First-principles data

PdTi2S6 in P-1 by r²SCAN+rVV10 => electron effective mass parallel to the layers 0.40 m0, electron DOS mass mde 1.4 m0, effective density of states in the conduction band at 300 K 4.2e+19 cm⁻³, energy separation between the two lowest conduction bands 0.23 eV, valence-band hole effective mass 1.0 m0, intralayer hole effective mass 0.67 m0
Ag4TeSe in Amm2 by r²SCAN => compression modulus 54 GPa
ScVRh2Sb2 in Pmn21 by r²SCAN => calculated minimum direct band gap with spin-orbit coupling 0.75 eV
Ta2RhB2 in P4/mbm by r²SCAN => electric field gradient Vzz at B -0.29 ×10²¹ V/m², B-site field-gradient asymmetry parameter 0.26, B NQCC (absolute value) 0.281 MHz, position of the highest-frequency peak in the boron NQR spectrum 0.142 MHz
La2MnCrO6 in P-1 by r²SCAN+U => average net Bader charge per La atom 2.15 e, average net Bader charge per Mn atom 1.82 e, average net Bader charge per Cr atom 1.85 e, average net Bader charge per O atom -1.33 e
LaRhZn in P-62m by r²SCAN => Zn NQCC (absolute value) 8.66 MHz, position of the highest-frequency peak in the zinc NQR spectrum 2.60 MHz
Ba6Sc2Ti4O17 in P63/mmc by r²SCAN shifted to the HSE06 gap => refractive index for 589 nm light polarised normal to the c axis 2.05, refractive index for 589 nm light polarised parallel to the c-axis 2.10
Tl4CeY3S8 in R-3m by r²SCAN+rVV10 => effective mass of conduction electrons within the a–b plane 1.7 m0, electron effective mass along the c axis 0.85 m0
NaY3SiS7 in P63 by r²SCAN => modulus of rigidity (G) 34.6 GPa, Young's modulus 88.8 GPa, Poisson ratio 0.28, density 3.66 g/cm3, bulk modulus (K) 67.1 GPa, universal anisotropy 0.99 [experimental value: density 3.821 g/cm³ (hexagonal, single crystal, X-ray density)]
WRuP in Pnma by r²SCAN => ħω_p 3.25 eV, root-mean-square Fermi velocity 2.81 ×10⁵ m/s, ρ0λ product 14.0 ×10⁻¹⁶ Ω m², minimum plasma frequency 2.88 eV, maximum plasma frequency 3.63 eV, electrical resistivity times electron mean free path (ρ·λ) for transport along the best axis 11.2 ×10⁻¹⁶ Ω m²
CuMnHfSe4 in Imma by r²SCAN => mean atomic volume 22.2 Å^3/atom
MnInSn2Se5 in Cmc21 by r²SCAN+rVV10 => electric field gradient Vzz at Mn 1.17 ×10²¹ V/m², Mn-site field-gradient asymmetry parameter 0.43, Mn NQCC (absolute value) 9.35 MHz, position of the highest-frequency peak in the manganese NQR spectrum 2.71 MHz, electric field gradient Vzz at In -3.86 ×10²¹ V/m², In-site field-gradient asymmetry parameter 0.19
Sr2Mg3AlSn4 in P-4m2 by r²SCAN => modulus of rigidity (G) 10.3 GPa, Young's modulus 28.6 GPa, Poisson ratio 0.39, density 4.52 g/cm3, bulk modulus (K) 42.7 GPa, universal anisotropy 26
Ac2ZnMnO6 in C2/m by r²SCAN+U => energy separation to the next valence band of the same spin 0.00 eV
YAgAu2Zn2 in P-3m1 by r²SCAN => electric field gradient Vzz at Y -2.59 ×10²¹ V/m², Y-site field-gradient asymmetry parameter 0.00, electric field gradient Vzz at Ag 2.20 ×10²¹ V/m², Ag-site field-gradient asymmetry parameter 0.00, electric field gradient Vzz at Zn 5.81 ×10²¹ V/m², Zn-site field-gradient asymmetry parameter 0.00
ZrNb5Mo6 in Immm by r²SCAN => free-carrier plasma energy without interband screening 7.50 eV, lowest of the three principal unscreened plasma energies 6.93 eV, lowest plasmon energy 10.86 eV, Q_LSP (−ε′/ε″) at 633 nm 0.16, opaque-surface solar absorptance α_sol 31 %, daylight transmittance of a 10 nm film 21 %
NaLi2IBr2 in Cmc21 by r²SCAN+rVV10 => mean atomic volume 29.1 Å^3/atom
Zr2Pt3Au3 in R32 by r²SCAN => electric field gradient Vzz at Zr 4.16 ×10²¹ V/m², Zr-site field-gradient asymmetry parameter 0.00, Zr NQCC (absolute value) 17.7 MHz, position of the highest-frequency peak in the zirconium NQR spectrum 5.31 MHz
Ag5Bi2O6 in P-31m by r²SCAN => net spin moment μS from a spin-orbit calculation 0.64 μB per formula unit
CaScAs in I4/mmm by r²SCAN => Sc 3d electron count per atom (filled states) 1.9, occupied Sc 3d band center relative to the Fermi level -1.70 eV, As 4s electron count per atom (filled states) 1.7, occupied As 4s band center relative to the Fermi level -11.49 eV, As 4p electron count per atom (filled states) 4.6, occupied As 4p band center relative to the Fermi level -3.46 eV
quaternary Heusler MnFeCoGa in F-43m by r²SCAN => average Bader volume per Mn atom 11.0 Å³, average Bader volume per Fe atom 12.2 Å³, average Bader volume per Co atom 12.6 Å³, average Bader volume per Ga atom 12.8 Å³
Na2PdIn2O6 in C2/m by r²SCAN => calculated smallest direct band-gap energy Eg,dir 2.33 eV
Cs3La3CeS8 in R-3m by r²SCAN+rVV10 => energy separation between the two highest valence bands 0.00 eV
CsBa2SnS4Cl in I4/mcm by r²SCAN+rVV10 => electric field gradient Vzz at Cs -1.10 ×10²¹ V/m², Cs-site field-gradient asymmetry parameter 0.00, Cs NQCC (absolute value) 0.091 MHz, position of the highest-frequency peak in the cesium NQR spectrum 0.019 MHz, electric field gradient Vzz at Ba -1.44 ×10²¹ V/m², Ba-site field-gradient asymmetry parameter 0.66